DFT results

formula	case	method	remark	IR intensity per cell with the field normal to the surface [km/mol]
clean Si(001)-2×1	band of the Si-H stretch of SiH2 bonded to Cl and Si (2 modes per cell) at the reacting site after the step SiH3Cl(g) → SiH2Cl* + H* (at the two atoms of one dimer (bare Si and bare Si)), 2.4 nm² cell	rev-vdW-DF2	not checked against measurements; the product may have lower forms	25
α-cristobalite SiO$_2$(101) surface with 4.9 single silanol groups per nm²	band of the antisymmetric Mo-Cl stretch of Cl bonded to Mo (one mode per cell) at the reacting site after the step O-MoCl4* + H2O → O-MoCl3(OH)* + HCl (earlier: MoCl5 binds at O-H and loses Cl as HCl), simulation cell of 1.6 nm²	rev-vdW-DF2	not checked against measurements; the product may have lower forms; less sure, as it couples to atoms that were held	3.6